First-principles data

PBEsol predicts that a 2-atom antimony nucleus on clean TiN(111) (Ti-terminated) (lowest in energy among the flat-lying isomers) (remark: the slab's magnetism may be an artefact) has a shortest Sb-Sb distance in the cluster of 3.35 Å, a d_min(Ti_surf) of 2.78 Å, a net Bader charge of the cluster of -1.59 e, a cluster-projected net spin moment, Hirshfeld scheme of 0.0 Bohr magnetons and an adhesion energy relative to the free cluster frozen in its supported geometry (positive = bound) of 8.69 eV.

r2SCAN+rVV10 gives a cluster of 5 Sb atoms on a MoS2 monolayer (most favorable stacked or standing-up configuration) a shortest Sb-Sb distance in the cluster of 2.81 Å, a d_min(S_surf) of 3.42 Å, a net Bader charge of the cluster of 0.21 e, a cluster-projected net spin moment, Hirshfeld scheme of 0.8 Bohr magnetons and an adhesion energy relative to the free cluster frozen in its supported geometry (positive = bound) of 0.75 eV.